DFT results

ωB97X-D3(BJ) predicts that the product complex of the gas-phase protolysis Sc(acac)3 + HI → Sc(acac)2I + Hacac (singlet; Hacac: acetylacetone (enol), acac: acetylacetonate) has a H-O distance (bond that the reaction forms) of 0.99 Å and a H-O Mayer bond order (bond that the reaction forms) of 0.90.

ωB97X-D3(BJ) gives the transition state of the gas-phase silylation Ru(acac)2(CO)2 + SiH2Cl2 → Ru(SiHCl2)(acac)(CO)2 + Hacac (singlet path; Hacac: acetylacetone (enol), acac: acetylacetonate) a H-O distance (forming bond) of 1.50 Å and a H-O Mayer bond order (forming bond) of 0.24.

ωB97X-D3(BJ) gives the transition state of the gas-phase reaction Mo((CH3)3CN)2(N(CH3)2)2 + SiH3OH → Mo((CH3)3CNH)((CH3)3CN)(N(CH3)2)2(OSiH3) (singlet path; second reactant: a molecular model of a lone silanol, in its smallest model; surface modeled: silica) a H-O distance (breaking bond) of 1.22 Å, a H-O Mayer bond order (breaking bond) of 0.46, a Mo-O distance (forming bond) of 2.62 Å, a Mo-O Mayer bond order (forming bond) of 0.30, a H-N distance (forming bond) of 1.26 Å and a H-N Mayer bond order (forming bond) of 0.41.